{"formula": "hexagonal lanthanum oxide", "case": "point defect Co_La, spin magnetic moments of 3 and 2 μB in charge states -1 and -2, respectively, metastable in charge state -1", "xc": "hybrid DFT (HSE06)", "remark": "it has rearranged away from the named sites; the host also self-traps holes; such values missed their lab check", "full width at half maximum of the emission band at 0 K for hole capture at charge -2 [eV]": 0.48}
{"formula": "monoclinic zirconia", "case": "point defect Mn_Zr, total magnetization (μB): 3 for q = 0, 4 for q = -1", "xc": "DD-r²SCAN", "remark": "the host also self-traps holes; such values missed their lab check", "full width at half maximum of the emission band at 0 K for hole capture at charge -1 [eV]": 0.55}
{"formula": "β-silicon nitride", "case": "P_Si–Ge_Si center, total magnetization (μB): 0 for q = +1, 1 for q = 0", "xc": "DD-r²SCAN", "remark": "one charge is never the lowest (negative U); such values missed their lab check", "full width at half maximum of the emission band at 0 K for hole capture at charge 0 [eV]": 0.70}
{"formula": "silicon", "case": "Te_Si–Ge_Si center, total magnetization (μB): 1 for q = +1, 0 for q = 0", "xc": "hybrid DFT (HSE06)", "remark": "depends on the cell's size; such values missed their lab check", "PL band width W(0 K) for electron capture by the +1 state [eV]": 0.05, "full width at half maximum of the emission band at 0 K for hole capture at charge 0 [eV]": 0.05}
{"formula": "monoclinic hafnium oxide", "sg": "P2_1/c", "case": "v_O–N_O center, at O sites with 3 Hf neighbors (average 2.08 Å) and 3 Hf neighbors (average 2.08 Å), spin moment 1 μB in the +2 charge state and 0 μB in the +1 charge state, with the +1 charge state in a metastable structure", "xc": "DFT (r2SCAN)", "remark": "one charge is never the lowest (negative U); such values missed their lab check", "PL band width W(0 K) for electron capture by the +2 state [eV]": 0.51}
{"formula": "HZO", "sg": "Pc", "case": "point defect Cr_Hf, total magnetization (μB): 2 for q = 0, 3 for q = -1", "xc": "HISS", "remark": "such values missed their lab check", "PL band width W(0 K) for electron capture by the 0 state [eV]": 0.66}
{"formula": "aluminum nitride", "case": "point defect Cl_N, total magnetization (μB): 0 for q = 0, 1 for q = -1", "xc": "DD-r²SCAN", "remark": "such values missed their lab check", "full width at half maximum of the emission band at 0 K for hole capture at charge -1 [eV]": 0.55}
{"formula": "α-quartz SiO2", "sg": "P3221", "case": "Ge on Si's site next to interstitial Na, net spin 1 μB at charge 0 and 0 μB at charge -1, in a metastable form at charge 0", "xc": "hybrid DFT (HSE06)", "remark": "it has rearranged away from the named sites; one charge is never the lowest (negative U); such values missed their lab check", "PL band width W(0 K) for electron capture by the 0 state [eV]": 0.66, "full width at half maximum of the emission band at 0 K for hole capture at charge -1 [eV]": 0.62}
{"formula": "β-gallium oxide", "case": "v_O–S_O center, at O sites with 3 Ga neighbors (average 1.91 Å) and 3 Ga neighbors (average 1.87 Å), spin moment 1 μB in the +1 charge state and 0 μB in the 0 charge state, with the +1 charge state in a metastable structure", "xc": "DFT (r2SCAN)", "remark": "one charge is never the lowest (negative U); such values missed their lab check", "PL band width W(0 K) for electron capture by the +1 state [eV]": 0.49}
{"formula": "4H-silicon carbide", "sg": "P6_3mc", "case": "v_Si–Ge_Si center, hexagonal–hexagonal Si site pair, spin magnetic moment 3 μB at charge -1 and 2 μB at charge -2, in a higher-lying local minimum at charge -2", "xc": "DFT (r2SCAN)", "remark": "the spin is unsure; the pair isn't bound at some charges; such values missed their lab check", "full width at half maximum of the emission band at 0 K for hole capture at charge -2 [eV]": 0.36}
{"formula": "cubic yttrium oxide", "case": "point defect Cu_Y, yttrium site having 6 oxygen neighbours, mean distance 2.28 Å, excess of spin-up over spin-down worth 2 μB at charge +2 and 1 μB at charge +1", "xc": "DD-r²SCAN", "remark": "the same atoms are lower as another defect; such values missed their lab check", "PL band width W(0 K) for electron capture by the +2 state [eV]": 0.54}
{"formula": "IGZO", "sg": "P2/m", "case": "F_i–Li_Zn center, ordered-cation model, N↑ − N↓ equivalent to 1 μB at q = -1 and 0 μB at q = -2", "xc": "hybrid DFT (HSE06)", "remark": "the pair isn't bound at some charges; such values missed their lab check", "full width at half maximum of the emission band at 0 K for hole capture at charge -2 [eV]": 0.37}